Task: estimate the PBEsol result for a neutral Cu monovacancy (site 2 of 4) in monoclinic AgCu7O4 (P2/m, no. 10) (24-atom cell, from the pure elements).
Answer: defect formation energy 0.7 eV

Q: What does PBE give for a (10-10)-oriented surface of rhombohedral CoFe (R-3m, no. 166) (5.0 Å film)?
A: The density of states within about 0.2 eV of the Fermi level is 1.230 states/eV per atom, the spin polarisation near the Fermi level is -73.28 % and the largest spin moment on one atom is 3.031 μB.

Task: estimate the PBEsol result for the (101) surface of LaRu2P2 (I4/mmm) (3.8 Å film).
Answer: density of states within about 0.2 eV of the Fermi level 1.189 states/eV per atom

Q: What does r²SCAN+rVV10 give for Cl at the S position in hexagonal MoTaS2Se2 (P-6m2, no. 187) (1 in 8) (remark: doubtful: it includes the strain energy of another functional's geometry)?
A: The substitution energy is -0.7 eV.

Q: What does MACE-MPA-0+D3(BJ) (machine-learned potential) give for Ge at the Ga position in β-gallium monoselenide (under -0.8% of biaxial strain in the (0001) plane, 1 in 16)?
A: The substitution energy is 0.9 eV.

Q: What does MACE-MPA-0+D3(BJ) (machine-learned potential) give for a sheet of B6PN5 (remark: doubtful: the cell and its end members may not have kept one structure)?
A: The energy of mixing from BN and BP as such sheets is 290.2 meV/atom.

Task: estimate the HSE06 result for Ag at the Ca position (6-fold site) in trigonal Ca2AsCl (P3m1, no. 156) (under +1.5% of biaxial strain in the (0001) plane (on the ordered crystal's own axes), 1 in 18) (remark: doubtful).
Answer: net spin moment of the cell 1 μB

Q: What does PBE give for a (100)-oriented surface of orthorhombic WGeSi (Cmcm, no. 63) (9.3 Å film)?
A: The mean distance to the nearest neighbour is 2.550 Å, the distance between the film's outermost nuclei is 7.522 Å and the shortest distance between two atoms is 2.529 Å.

Task: estimate the PBE result for the (100) surface of HfO2 (Pca21) (5.3 Å film).
Answer: electron affinity 3.2 eV
In experiments on HfO2 (phase not stated), the electron affinity is 2.5 eV.

Task: estimate the PBEsol result for In3GaAlP5 (Imm2).
Answer: hole mass (harmonic mean over directions) 0.191 m_e, shear modulus (Hill average) 37.62 GPa, Young's modulus (Hill average) 96.44 GPa, Poisson's ratio (Hill average) 0.282 and Vickers hardness (empirical estimate) 5.681 GPa

Task: estimate the AM05 result for trigonal TaWC (P3m1, no. 156).
Answer: calculated band gap 0.0 eV

Task: estimate the PBE result for a (010)-oriented surface of orthorhombic nickel diantimonide (NiSb2) (Pnnm, no. 58) (6.4 Å film).
Answer: work function 4.4 eV